{"compound": "Ca4 Cd3 Cu1 O8", "space_group": "I4/mmm", "method": "DFT (PBEsol)", "remark": "doubtful: the cell and its end members may not have kept one structure", "mixing energy relative to CaCuO2 and CaCdO2 in the P4/mmm structure [meV/atom]": 9.188}